Calculated properties

| formula | functional | remark | E_seg relative to the same defect in bulk CoSi2 (negative = bound) [eV] |
|---|---|---|---|
| diffusion of the pair of substitutional Cl and a vacancy on Si sites along the Σ3 (112)[1-10] symmetric tilt grain boundary in fluorite CoSi2 | RPBE | not checked against measurements | -1.47 |